Simulation summary

HSE06 predicts that Mg2Cd3S3Se2 (space group R3m) (+3% biaxial strain in the (0001) plane, other dimensions held) has a lowest Γ-point phonon frequency excluding acoustic modes (imaginary reported as negative) of 31.52 cm⁻¹. r2SCAN predicts that Y4P3Sb (space group Cmmm) (remark: without LO-TO splitting) has a top zone-centre optical mode of 296 cm⁻¹. HSE06 predicts that trigonal Cu₃Al₃SeS₅ (space group P31m, trigonal) has a volume of 19.4 A^3/atom. r2SCAN predicts that In7P2As3Sb2 (space group R3m) (-1.5% uniaxial strain along [1-100]) has a volume of 29.4 A^3/atom.